CsAsSe3 [No. 4] by r²SCAN+rVV10 -> bulk modulus K 17 GPa
MgZnTeSe [R3m] by r²SCAN+rVV10 -> bulk modulus K 51 GPa
Hf3Se [Cmcm] by r²SCAN+rVV10 -> bulk modulus K 132 GPa
FeGa7Mo8O32 [No. 42] by r²SCAN+U -> bulk modulus K 219 GPa
Ba7PbCu24O32 [No. 69] by r²SCAN+U -> bulk modulus K 89 GPa
lithium aluminum selenide (LiAlSe2) [No. 33] by DFT (r2SCAN) -> bulk modulus K 40 GPa
Ca2WO5 [P21/c] by DFT (r2SCAN) -> bulk modulus K 123 GPa
CaBiO2Cl [No. 11] by DFT (r2SCAN) -> bulk modulus K 50 GPa
Mg7TeBr12 [No. 148] by r²SCAN+rVV10 -> bulk modulus K 27 GPa
Hf24VGe15 [No. 44] by DFT-PBEsol -> bulk modulus K 142 GPa
Mg4TeSe3 [No. 215] by r²SCAN+rVV10 -> bulk modulus K 47 GPa
Zn2SnGeN4 [No. 7] by DFT (r2SCAN) -> bulk modulus K 167 GPa
Sc12Co6In [No. 204] by DFT (r2SCAN) -> bulk modulus K 75 GPa
Ag4Al3 [No. 71] by DFT (r2SCAN) -> bulk modulus K 106 GPa
NaMnCl4 [No. 15] by r²SCAN+rVV10 -> bulk modulus K 17 GPa
cadmium gallate spinel by r²SCAN+rVV10 -> bulk modulus K 186 GPa
HoBiSe3 [No. 62] by r²SCAN+rVV10 -> bulk modulus K 41 GPa
CoIn3 [No. 136] by DFT (r2SCAN) -> bulk modulus K 83 GPa
LaNi2Al3 [No. 63] by DFT (r2SCAN) -> bulk modulus K 105 GPa
Li2BaTa2O7 [I4/mmm] by r²SCAN+rVV10 -> bulk modulus K 121 GPa
Hg2Nb2O7 [No. 227] by DFT (r2SCAN) -> bulk modulus K 168 GPa
Ba5(BO3)3(CN) [No. 20] by DFT (r2SCAN) -> bulk modulus K 66 GPa
Y5SbTe4 [I4/m] by DFT-PBEsol -> bulk modulus K 68 GPa
PtCd [No. 123] by DFT (r2SCAN) -> bulk modulus K 159 GPa
Sc2Mg3Co [No. 123] by DFT (r2SCAN) -> bulk modulus K 56 GPa
ScOsGe [No. 189] by DFT (r2SCAN) -> bulk modulus K 179 GPa
BiRhS [No. 198] by r²SCAN+rVV10 -> bulk modulus K 125 GPa
Ni4Al3Si [No. 146] by DFT (r2SCAN) -> bulk modulus K 180 GPa
Mg2InSbN4 [Pc] by DFT (r2SCAN) -> bulk modulus K 129 GPa
La3Ga8 [No. 71] by DFT (r2SCAN) -> bulk modulus K 73 GPa
L10 iron palladium by DFT (r2SCAN) -> bulk modulus K 179 GPa
Nb3Be2B2 [No. 71] by DFT (r2SCAN) -> bulk modulus K 222 GPa